MACE-MPA-0 (machine-learned potential) run on Ga2PAs (space group C2/m) finished: mean atomic volume = 22.1 Å³ per atom
r2SCAN run on In2Ga2AlP5 (space group R3m), (11-20) surface, film thickness 7.9 Å finished: conduction band minimum below the vacuum level = 3.99 eV
PBE+D3(BJ) run on Au5Sn (space group R32) finished: N(E) within ~0.4 eV of EF = 0.271 states/eV per atom
PW91 run on alpha-cristobalite SiO2 (space group P41212), (001) surface, 5.3 Å film finished: conduction band minimum below the vacuum level = 4.85 eV [measured: SiO2 (amorphous): electron affinity 0.9 eV (300 K, approximate)]
r2SCAN run on potassium triselenide (space group Cc), V_Se^0 (5-fold site), 30 atoms per supercell finished: mean radial displacement of the defect's first coordination shell (positive outward) = -0.546 Å, maximum host-atom displacement Δr_max = 0.672 Å
PBE run on Cd3ZnS2Te2 (space group Cmm2) finished: formation energy = -0.53 eV/atom
LDA run on NiCuSe2S2 (space group P2/m), (110) surface, film thickness 11.6 Å finished: WF = 5.09 eV
PBEsol run on Al2NP (space group R3m), Ge_P, biaxially strained by -1.5% in the ordered crystal's own (0001) plane, 1 out of 7 finished: unit-cell parameter a = 3.394 Å, length of lattice vector c = 17.83 Å, ⟨dNN⟩ (dopant site, 4-fold coordination) = 2.366 Å, relative change in volume per atom = 1.396 %
r2SCAN run on TiFeB2 (space group Pmn21), Fe_Ti^0, 32 atoms per supercell (remark: not the ground state) finished: N(E) within ~0.4 eV of EF = 0.373 states/eV per atom, DOS spin polarization near EF = 3.59 %, total magnetic moment per cell = 18.26 μB, highest spin moment of any atom = 2.501 μB
PBE run on Y3C2I (space group P-3m1), V_C^0, 24 atoms per supercell (remark: doubtful) finished: total magnetic moment per cell = 0.124 μB, highest spin moment of any atom = 0.005 μB
SevenNet-0 (machine-learned potential) run on Si4Ge3C (space group P-43m), Al_Si, 1 out of 16 finished: substitutional energy = -0.14 eV
PBEsol run on PbCdS2 (space group Pmn21), (100) surface, film thickness 7.7 Å finished: nearest-neighbor distance averaged over all atoms = 2.512 Å, slab thickness between the outermost nuclei = 7.048 Å, shortest nearest-neighbor distance = 2.368 Å
PBEsol run on Ba2SrTi3O9 (space group Pm), V_Ba^0, 30 atoms per supercell finished: mean radial displacement of the defect's first coordination shell (positive outward) = 0.043 Å, maximum host-atom displacement Δr_max = 0.080 Å
RPBE run on rutile hafnium dioxide, (001) surface, film thickness 11.2 Å finished: IP = 5.06 eV
PBE run on Hf2ZrTiN4 (space group Pmmm), C substituting for N (next to 4 Hf and 2 Ti), 12.5% C finished: N(E) within ~0.4 eV of EF = 0.311 states/eV per atom
revTPSS run on K2AgBi (space group Cmcm) (remark: doubtful: it includes the strain energy of another functional's geometry) finished: formation energy = -0.26 eV/atom
PBE run on RuCoZnGe (space group F-43m), (110) surface, film thickness 8.2 Å (remark: doubtful: it includes the strain energy of another functional's geometry) finished: surface formation energy = 1.67 J/m²
PBEsol run on cubic BaSnO3 (space group Pm-3m) finished: bulk elastic modulus = 150 GPa [measured: bulk modulus 145.87 GPa (ceramic, 298 K, 95% dense, derived from measured E and G)]
SCAN run on Nb3Cr3Ga2 (space group R32) (remark: doubtful) finished: N(E) within ~0.4 eV of EF = 0.950 states/eV per atom
rev-vdW-DF2 run on tetrapalladium sulfide (space group P-421c), (001) surface, film thickness 11.1 Å finished: N(E) within ~0.2 eV of EF = 0.611 states/eV per atom
PET-OMat-S+D3(BJ) (machine-learned potential) run on gallium(II) sulfide (space group R-3m), S_i^0, +2.4% biaxial (0001) strain, 52-atom supercell, S-rich conditions finished: defect formation enthalpy ΔHf = 1.31 eV
SevenNet-0+D3(BJ) (machine-learned potential) run on Ge3Si3N8 (space group Imm2), Sb_Ge (6-fold site), 1 out of 6 finished: substitutional energy = 2.43 eV
PW91 run on ZrWSi (space group Ima2), (010) surface, film thickness 6.2 Å (remark: doubtful: it includes the strain energy of another functional's geometry) finished: surface formation energy = 2.82 J/m²
PBEsol run on 2H-SiC (space group P63mc), (11-20) surface, 7.7 Å film, hydrogen-capped finished: calculated lowest direct band-gap energy E_dir = 2.893 eV [measured: bulk SiC (3C, F-43m): smallest direct gap 6.0 eV (298 K)]